[optB88-vdW//rev-vdW-DF2] SiHCl3(ads) → SiCl3(ads) + H(ads) on WSi2(112) (tetragonal, Si termination, Cl precoverage 8.0 nm⁻²), lateral cell area: 1.24 nm² (remark: the same calculation in rev-vdW-DF2 missed its lab check on clean surfaces' barriers; the surface itself rearranges; the layer rearranges into a lower form than its reference; counts from the reactant's rearranged layer; the top may be too high, as its layer is in a higher form than the reactant's; may include a further rebuilding of the surface): activation energy from the adsorbed reactant = 3.22 eV
[r2SCAN+rVV10] antipolar o-Hf0.5Zr0.5O2 (Pbca) with 12.5% Sc cation substitution compensated by 3.12% vacancies on the O sublattice, epitaxial constraint: polar phase (111), biaxial strain -2%, orientation of lowest energy for this phase, 1 SQS, Hf14Zr14Sc4O62: effective CN of O = 3.4, average first-shell bond length of O = 2.121 Å
[r2SCAN+rVV10] hydroxylated (001) surface of monoclinic HfO2 with 7.6 bridging OH groups per nm², band of the antisymmetric Si-C stretch of CH3 bonded to Si (mixed with the rock of CH3 bonded to Si; 2 modes per cell) at the reacting site after the step O-H* + SiMe3(NMe2) → O-SiMe3* + HNMe2, A_cell = 1.1 nm² (remark: such values missed their lab check in r2SCAN+rVV10; the product may have lower forms): lowest harmonic normal-mode frequency within the band = 678 1/cm, highest harmonic frequency in the band = 686 1/cm
[r2SCAN] ruthenium monosilicide (Pm-3m), relaxed (110)[001] shear, constant hydrostatic P = 8 GPa, stress and strain measured from the pressurized state: interatomic distance of the most elongated Ru-Si neighbor pair at 0% applied shear strain = 2.500 Å, interatomic distance of the most elongated Ru-Si neighbor pair at 1.4% applied shear strain = 2.517 Å, interatomic distance of the most elongated Ru-Si neighbor pair at 3.5% applied shear strain = 2.543 Å, interatomic distance of the most elongated Ru-Si neighbor pair at 7% applied shear strain = 2.592 Å, interatomic distance of the most elongated Ru-Si neighbor pair at 10.5% applied shear strain = 2.648 Å